DFT results

r²SCAN+rVV10//rev-vdW-DF2 predicts that solid Cd(C11H22N2PSSe)2 (C11H22N2PSSe has SMILES CC(C)P(=S)(N=C([Se-])N1CCCC1)C(C)C) (P-1 molecular crystal, primitive cell of 2 formula units, disorder represented by an ordered model) (remark: the same calculation in rev-vdW-DF2 missed its lab check on differences between like compounds) has a static sublimation energy (no vibrations) of 235.1 kJ/mol and a sublimation enthalpy at 298 K (estimated as the static energy minus 2RT) of 230.1 kJ/mol.
RPBE on rescaled r²SCAN geometries gives the Ru_Al + N_i defect complex in Al (space group Fm-3m) (supercell size: 108 sites) (remark: not checked against measurements; takes r2SCAN's k-mesh correction, which is too large for this functional; may not be converged with the k-mesh; only an order of magnitude, with no vibrational entropy) a log10 of the equilibrium pairing constant (the pairs' concentration over the product of the lone atoms', all per host atom, in dilute solution at 100 °C) of 2.3 and a log10 of the equilibrium pairing constant (the pairs' concentration over the product of the lone atoms', all per host atom, in dilute solution at 400 °C) of 1.8.
ωB97M-V//ωB97X-D3(BJ) gives gaseous TiF4(C2H4) (name: (ethylene)tetrafluorotitanium) a Ti 3d share of the extra electron's orbital in the fragmented anion of 74 %, a F 2p share of the extra electron's orbital in the fragmented anion of 14 %, a share of the extra electron's orbital in the fragmented anion that lies outside the free atoms' occupied shells of 9 % and a root-mean-square radius of the extra electron's orbital in the fragmented anion of 1.1 Å.
LAK on r²SCAN geometries predicts that an O atom (bonded to 1 In and 2 Ga at 1.84 to 2.21 Å) in amorphous In-Ga-Zn oxide (In:Ga:Zn = 4:2:3) (defect-free, quenched sample 1) (remark: such values missed their lab check; a learned potential made the glass) has a quadrupole coupling C_Q of ¹⁷O of -4.63 MHz.
DD-r²SCAN predicts that V_{O} in hexagonal La2O3 (6-fold La-coordinated O site, mean distance 2.73 Å, total magnetic moment 1 μB for q = +1 and 0 μB for q = 0) (remark: such values missed their lab check) has a relaxation energy (charge +1, from the geometry of charge 0) of 0.66 eV, a Huang Rhys factor (charge +1, from the geometry of charge 0) of 18, an effective phonon energy (charge +1, along the +1/0 configuration coordinate) of 26 meV, a relaxation energy (charge 0, from the geometry of charge +1) of 0.66 eV, a Huang Rhys factor (charge 0, from the geometry of charge +1) of 18 and an effective phonon energy (charge 0, along the +1/0 configuration coordinate) of 26 meV.
r²SCAN ΔSCF gives a Zn atom (neighbours O at 1.95, 2.00 and 2.06 Å; H at 1.60 Å; nearest metal Zn at 2.71 Å; 1.6 Å from the defect) at an O vacancy holding one H (charge -1; as H on metal; the missing O was bonded to 1 In and 3 Zn; nearest metals In at 1.9 Å, Zn at 1.9 Å, Zn at 2.3 Å, Zn at 2.4 Å and Zn at 3.6 Å) in amorphous In-Zn oxide (In:Zn = 1:2) (remark: not checked against measurements; a learned potential made the glass; it may ionize in a larger cell; metals trap two of the electrons, and in HSE06 such forms are almost never as stable as charge +1; without the cell's charged background, about 0.2 eV higher per unit of positive charge) a core-level Zn 2p binding-energy shift (relative to its element's mean in the defect-free film) of 0.28 eV.
optB88-vdW//r²SCAN+rVV10 predicts that the reaction O-H* + HfCl4 → O-HfCl3* + HCl at a full inhibitor layer of hexanethiol (bound by HexSH + OH* → C6H13S* + H2O; 4.2 per nm²) on amorphous HfO2 with 6.7 OH per nm² (1.19 nm² cell) (remark: not checked against measurements; one patch of a glass that a learned potential made; the separated products may be too high) has a reaction energy (from the separated reactants to the separated products) of 0.20 eV.
rev-vdW-DF2 gives conversion of surface-bound cyclo[C(CHCH)CHCHCHCHCH] to cyclo[C(CHC)CHCHCHCHCH] by O adatoms, with OH* as co-product, on Ru(0001) (remark: this method missed its lab check) an activation barrier from the separately adsorbed reactants of 1.45 eV.
r²SCAN+rVV10//rev-vdW-DF2 predicts that fluorine abstraction from adsorbed Al(CH3CH(CH2)CH3)2F by the aluminum/rhodium-terminated (110) face of RhAl to leave Al(CH3CH(CH2)CH3)2 and F on the surface (remark: the same calculation in rev-vdW-DF2 missed its lab check) has an activation barrier from the adsorbed reactant of 0.87 eV and an energy of the transition state relative to the gas-phase reactant of -1.53 eV.
ωB97M-V//ωB97X-D3(BJ) predicts that gaseous Mn(allyl)2 (name: bis(allyl)manganese) (remark: a ground state's spin is unsure) has an electronic energy of the sextet relative to the quartet of 0.04 eV.
LDA gives Ce-alloyed polar Pca2₁ ZrO2 with Ce on 6.25% of cation sites ((111) film, +3% biaxial strain, Zr30Ce2O64 SQS cell, homogeneous polarization switching with polar and spacer layers interchanged) (remark: the same calculation in r2SCAN+rVV10 missed its lab check; real films switch at far lower fields) an intrinsic coercive field from the path's steepest slope (forward) of 3.7 MV/cm and an intrinsic coercive field from the path's steepest slope (backward) of 3.6 MV/cm.
CCSD(T)//PBE0-D3(BJ) gives the gas-phase reaction V(NH2)4 → V(NH2)3 + NH2 (remark: not checked against measurements; a large T1 diagnostic) a bond dissociation enthalpy at 298 K of 333.2 kJ/mol.
PBE0-D3(BJ)//ωB97X-D3(BJ) gives dissociative ionization of gaseous ZnO by electron impact to form Zn⁺ + O + 2 e⁻ (remark: not checked against measurements; the neutral has a lower form) a thermochemical threshold energy at 0 K of 10.49 eV.
PBEsol + Boltzmann transport with a constant mean free path predicts that BaPd5 (space group P6/mmm) (at the r2SCAN equilibrium geometry) (remark: not checked against measurements) has a transverse orbital magnetoresistance Δρ/ρ (averaged over three axes, with field times mean free path at 100 T nm) of 2.1 %, a transverse orbital magnetoresistance Δρ/ρ (averaged over three axes, with field times mean free path at 1000 T nm) of 45 %, a longitudinal orbital magnetoresistance Δρ/ρ (averaged over three axes, with field times mean free path at 100 T nm) of 1.0 % and a longitudinal orbital magnetoresistance Δρ/ρ (averaged over three axes, with field times mean free path at 1000 T nm) of 17 %.
r²SCAN-D4//PBE0-D3(BJ) gives the gas-phase reaction RhI3 + NH3 → RhI2(NH2) + HI (remark: not checked against measurements; the saddle lies below the separated products; the barrier from the reactants' complex may be much higher) an activation enthalpy at 298 K (one step, from separated reactants) of 59.3 kJ/mol.
PBE0-D3(BJ)//ωB97X-D3(BJ) predicts that the gas-phase ion-pair formation e⁻ + isoprene → CH2CHC(CH2)2⁺ (rearranged) + H⁻ + e⁻ (parent molecule: 2-methyl-1,3-butadiene) (remark: not checked against measurements) has a thermochemical threshold energy at 0 K of 10.93 eV.
r²SCAN+rVV10//rev-vdW-DF2 predicts that the reaction SiH4* → SiH3* + H* on Si-terminated MnP-type RhSi(011) (axes b < a < c) (remark: not checked against measurements) has a reaction energy (each species adsorbed separately) of -1.13 eV.
r²SCAN gives Ni on Ge's site in diamond-cubic Ge (space group Fd-3m) a Bader charge of the Ni atom (defect charge 0) of -0.19 e, a Bader charge of the Ni atom (defect charge -1) of -0.20 e and a Bader charge of the Ni atom (defect charge -2) of -0.30 e.
PBE0-D3(BJ)//ωB97X-D3(BJ) predicts that the gas-phase dissociation Al(OEt)3 → Al(OEt)2 + OEt (remark: not checked against measurements; a structure keeps a stray imaginary mode) has a bond dissociation energy at 0 K of 4.59 eV.
transition-state theory on r²SCAN+rVV10 gives SiH2Cl2 adsorbed on amorphous Al2O3 surface with an OH density of 7.2 nm⁻² (at a gas pressure of 10 Pa, in a 1.11 nm² simulation cell) (remark: not checked against measurements; includes a surface proton's move; one patch of a glass that a learned potential made; the slab has a lower form) a log10 of the equilibrium fractional coverage by the intact molecule, ignoring reactions (250 °C) of -3.8.
ωB97X-D3(BJ) gives gaseous WHCl5⁻ (doublet, anion of: pentachlorohydridotungsten) a W-H distance of 1.689 Å, a shortest W-Cl distance (center to ligand) of 2.297 Å, a longest W-Cl distance (center to ligand) of 2.363 Å, a smallest Cl-W-Cl angle of 85 degrees, a largest Cl-W-Cl angle of 173 degrees and a smallest Cl-W-H angle of 72 degrees.
ωB97X-D3(BJ) predicts that gaseous LuS (name: lutetium monosulfide) has a Hirshfeld charge on the Lu atom of 0.57 e, a Hirshfeld charge on the S atom of -0.57 e, a Hirshfeld spin population on the Lu atom of 0.91 and a Hirshfeld spin population on the S atom of 0.09.
HSE06 predicts that regular Zn–O bond near the interface between amorphous InGa3Zn2O8 and amorphous HfO2 on top of it (0.3 Å into the amorphous HfO2 from interface 1, total charge 0, reaction: Zn-O + H2 → Zn-H + H-O) (remark: one path at one site in one model; the bonds that change differ from those named; an end point may not be fully relaxed; may include a change elsewhere in the stack; not checked against measurements) has an energy of the initial state relative to the neutral site alone and H2 in the gas of 0.87 eV and an energy of the transition state relative to the neutral site alone and H2 in the gas of 0.93 eV.
r²SCAN gives Os_{Si} in 4H-SiC (lowest-energy configuration for each charge state) (remark: not checked against measurements) a lowest principal value of the elastic dipole (positive if it expands the crystal) (charge +1, Fermi level at the valence band top) of 4.1 eV, a middle principal value of the elastic dipole (positive if it expands the crystal) (charge +1, Fermi level at the valence band top) of 9.6 eV and a highest principal value of the elastic dipole (positive if it expands the crystal) (charge +1, Fermi level at the valence band top) of 11.0 eV.